[rMS-RPBEl] orthorhombic Cu₆Ag₄ZnCd (Amm2): DOS within ~0.4 eV of EF = 0.286 states/eV per atom
[r²SCAN+D3(BJ)] Al5In3Se8 (Cm): theoretical density = 4.350 g/cm³, average nearest-neighbor distance = 2.461 angstrom, cell parameter a = 34.03 angstrom, unit-cell parameter b = 3.827 angstrom, unit-cell parameter c = 6.641 angstrom, ∠(a, c) of the conventional cell = 101.2 degrees
[HISS+SOC] orthorhombic InGa₂Sb₃ (Cmc2₁): theoretical energy band gap = 0.50 eV
[r²SCANh] tetragonal SrHfO₃ (I4/mcm), tantalum atom occupying a hafnium lattice site (TaHf), 25% Ta: theoretical HOMO-LUMO gap = 0.000 eV
[HSE06] orthorhombic Zr₂TiPt₂NiGe₃ (Imm2): ΔHf = -1.02 eV per atom
[HSE06] monoclinic Cu₂Ag₂TiTe₄ (C2): ΔHf = -0.42 eV per atom
[optB88-vdW] Y7Sc7Te2Se12 (P1), close pair: DOS within ~0.4 eV of EF = 0.591 states/eV per atom
[PBEsol] orthorhombic ScGe₃ (Cmcm), neutral vacancy on the germanium sublattice (VGe) (site 3 of 3), 32-atom cell: DOS within ~0.4 eV of EF = 0.388 states/eV per atom